Vanadium (V, which isn't a vacancy) on Hf's site in monoclinic HfO2 (P21/c) (net spin 2 μB at charge -1 and 3 μB at charge -2) was studied in r2SCAN (remark: from an extrapolated curve; such barriers missed their lab check, and real ones can be far lower), where its classical barrier to electron trapping by the defect in charge state -1, from configuration-coordinate curves equals 0.03 eV and its Eb (Marcus), electron capture, q = -1 equals 0.03 eV.